Within PBEsol (partly with r²SCAN force constants) + T-matrix and Boltzmann transport, interstitial Fe in 4H-SiC in P63mc (4H polytype, charge +2, no free-carrier scattering, 1e20 defects/cm³) (remark: the same calculation in r2SCAN missed its lab check on dopants that give free carriers; the defect's scattering is probably a little low) is found to have a 300 K lattice thermal conductivity k$_{⊥c}$ of 216 W/m·K and a lattice contribution to the thermal conductivity in the c direction at room temperature of 191 W/m·K.